an O vacancy near the interface of SiO2 on Si(110) (2.6 Å into the amorphous SiO2 from interface 1, total charge 0, reaction: Si-Si + a free H atom → Si• + H-Si, or a bridge of H) was studied in HSE06 hybrid DFT (remark: one path at one site in one model; not checked against measurements), where its E_init relative to the isolated neutral site and a free H atom equals 0.23 eV, its transition-state energy relative to the neutral site plus a free H atom equals 1.65 eV and its final-state total energy relative to the neutral site and atomic H in vacuum equals -0.91 eV.